Within B2GP-PLYP-D3(BJ)//ωB97X-D3(BJ), the gas-phase dissociative electron attachment e⁻ + InMe(nPr) → In(nPr) + CH3⁻ (remark: not checked against measurements) is found to have a thermodynamic threshold energy at 0 K of 1.10 eV.
the gas-phase ion-pair formation e⁻ + Ru(Me-amd)2(CO)2 → Ru(Me-amd)2(CO)⁻ (rearranged) + CO⁺ + e⁻ (Me-amd: N,N'-dimethylacetamidinato) was studied in ωB97M-V//ωB97X-D3(BJ) (remark: not checked against measurements), where its thermodynamic threshold energy at 0 K equals 15.02 eV.
Within CCSD(T)//ωB97X-D3(BJ), the gas-phase dissociative ionization e⁻ + SiF(NH2)2 → SiF(NH2) + NH2⁺ + 2 e⁻ (remark: not checked against measurements) is found to have a thermodynamic threshold energy at 0 K of 13.59 eV.
Within PBE0-D3(BJ)//ωB97X-D3(BJ), the gas-phase EI fragmentation pathway GaCl2(PH3) + e⁻ → GaCl(PH3) + Cl⁺ + 2e⁻ (remark: not checked against measurements) is found to have a thermodynamic threshold energy at 0 K of 15.40 eV.
Within ωB97M-V//ωB97X-D3(BJ), the gas-phase EI fragmentation pathway HfClBr2 + e⁻ → HfBr2 + Cl⁺ + 2e⁻ (remark: not checked against measurements; spin-contaminated) is found to have a thermodynamic threshold energy at 0 K of 18.03 eV.
Within B2GP-PLYP-D3(BJ)//ωB97X-D3(BJ), the gas-phase ion-pair formation e⁻ + GeMe3(O2CH) → GeMe3⁺ + O2CH⁻ + e⁻ (remark: not checked against measurements) is found to have a thermodynamic threshold energy at 0 K of 7.39 eV.
the gas-phase dissociative electron attachment e⁻ + InMe2(nBu) → InMe(nBu) + CH3⁻ was studied in B2GP-PLYP-D3(BJ)//ωB97X-D3(BJ) (remark: not checked against measurements), where its thermodynamic threshold energy at 0 K equals 2.70 eV.
the gas-phase ion-pair formation e⁻ + Rh(allyl)(CO)3 → Rh(allyl)(CO)2⁻ + CO⁺ + e⁻ was studied in ωB97M-V//ωB97X-D3(BJ) (remark: not checked against measurements), where its thermodynamic threshold energy at 0 K equals 14.24 eV.
Within PBE0-D3(BJ)//ωB97X-D3(BJ), the gas-phase dissociative electron attachment e⁻ + NbF2Cl2 → NbFCl2⁻ + F (remark: not checked against measurements) is found to have a thermodynamic threshold energy at 0 K of 3.75 eV.
the gas-phase dissociative electron attachment e⁻ + BClI → BI⁻ + Cl was studied in PBE0-D3(BJ)//ωB97X-D3(BJ) (remark: not checked against measurements), where its thermodynamic threshold energy at 0 K equals 3.26 eV.
NH2⁻ formation from Ge(NH2)4 by gas-phase DEA with loss of neutral Ge(NH2)3 was studied in r2SCAN-D4//ωB97X-D3(BJ) (remark: not checked against measurements), where its thermodynamic threshold energy at 0 K equals 2.92 eV.
the capture of a free electron by vapor-phase WF5(NCO) with dissociation to WF5⁻ + NCO was studied in B2GP-PLYP-D3(BJ)//ωB97X-D3(BJ) (remark: not checked against measurements), where its thermodynamic threshold energy at 0 K equals 1.68 eV.
the gas-phase dissociative ionization e⁻ + GaMe(OEt) → GaMe⁺ + OEt + 2 e⁻ was studied in CCSD(T)//ωB97X-D3(BJ) (remark: not checked against measurements; a structure keeps a stray imaginary mode), where its thermodynamic threshold energy at 0 K equals 10.23 eV.
Within ωB97M-V//ωB97X-D3(BJ), the gas-phase ion-pair formation e⁻ + Ta(vinyl)Cl4 → TaCl4⁻ + C2H3⁺ + e⁻ (remark: not checked against measurements; far from the other functionals; a ground state's spin is unsure) is found to have a thermodynamic threshold energy at 0 K of 9.17 eV.
the gas-phase dissociative electron attachment e⁻ + TeCl(SMe) → TeCl⁻ + SMe was studied in CCSD(T)//ωB97X-D3(BJ) (remark: not checked against measurements), where its thermodynamic threshold energy at 0 K equals -0.14 eV.
the dipolar dissociation (DD) channel e⁻ + IrF3(NH2) → F⁻ + [IrF2(NH2)]⁺ + e⁻ (gas phase) was studied in r2SCAN-D4//ωB97X-D3(BJ) (remark: not checked against measurements), where its thermodynamic threshold energy at 0 K equals 9.44 eV.
electron-impact ion-pair formation of Ga⁺ and F⁻ from gas-phase GaF was studied in PBE0-D3(BJ)//ωB97X-D3(BJ) (remark: not checked against measurements), where its thermodynamic threshold energy at 0 K equals 8.65 eV.
the gas-phase dissociative ionization e⁻ + RhCp(C2H4) → Rh(C2H4) + Cp⁺ + 2 e⁻ was studied in PBE0-D3(BJ)//ωB97X-D3(BJ) (remark: not checked against measurements), where its thermodynamic threshold energy at 0 K equals 11.38 eV.
the gas-phase dissociative ionization e⁻ + GeCl2(thf) → GeCl2⁺ + THF + 2 e⁻ (thf: tetrahydrofuran) was studied in B2GP-PLYP-D3(BJ)//ωB97X-D3(BJ) (remark: not checked against measurements), where its thermodynamic threshold energy at 0 K equals 10.95 eV.
Within r2SCAN-D4//ωB97X-D3(BJ), the gas-phase dissociative ionization e⁻ + CH2SiMe3 → SiMe3⁺ + CH2 + 2 e⁻ (parent molecule: trimethylsilylmethyl radical) (remark: not checked against measurements) is found to have a thermodynamic threshold energy at 0 K of 10.44 eV.
the gas-phase ion-pair formation e⁻ + ScMe3 → ScMe2⁺ + CH3⁻ + e⁻ was studied in PBE0-D3(BJ)//ωB97X-D3(BJ) (remark: not checked against measurements), where its thermodynamic threshold energy at 0 K equals 8.89 eV.
electron-impact ion-pair formation of Sc⁺ and H⁻ from gas-phase ScH was studied in CCSD(T)//ωB97X-D3(BJ) (remark: not checked against measurements; a ground state's spin is unsure), where its thermodynamic threshold energy at 0 K equals 8.10 eV.
Within B2GP-PLYP-D3(BJ)//ωB97X-D3(BJ), the gas-phase ion-pair formation e⁻ + SiMe3(NMe2) → SiMe3⁺ + NMe2⁻ + e⁻ (remark: not checked against measurements) is found to have a thermodynamic threshold energy at 0 K of 9.74 eV.
the gas-phase dissociative electron attachment e⁻ + Ga(tBu)3 → Ga(tBu)2 + tBu⁻ was studied in PBE0-D3(BJ)//ωB97X-D3(BJ) (remark: not checked against measurements), where its thermodynamic threshold energy at 0 K equals 2.60 eV.